rhombohedral LiLa2FeO6 [R-3], neutral Fe-on-La antisite (FeLa), 40-atom cell by r2SCAN (remark: not the ground state) => net magnetic moment of the simulation cell (spin only) 17 μB, largest local spin magnetic moment μ_spin 4.032 μB
trigonal Sr3Ti2SnO9 [P-3m1], neutral Sn-on-Ti antisite (SnTi), 30-atom cell by HSE06 => calculated widest DOS gap near the Fermi level EF 4.297 eV, calculated E_LUMO − E_HOMO 4.297 eV
Ca2LaY [P4mm], (110) surface, 7.9 Å film by r2SCAN => surface energy 0.66 J m⁻²
cubic Ir3In7 [Im-3m], substitutional Cu impurity at the Ir site (CuIr), 1 in 12 by BEEF-vdW (remark: doubtful: the k-mesh, or the interpolation on it, may be too coarse) => substitution energy E_sub -0.03 eV